First-principles data

Calculations on orthorhombic GeS (Pnma) (+3.6% biaxial strain in the (100) plane) with rev-vdW-DF2 yield a strain energy of 14.41 meV per atom and a mean in-plane stress (negative in compression) of 2.885 GPa. Calculations on CuS (P4_2/mmc, no. 131) (-0.8% uniaxial strain along [100]) with MACE-MPA-0 (machine-learned potential) yield a strain energy of 0.242 meV per atom and an axial stress under uniaxial loading (tensile positive) of -0.540 GPa.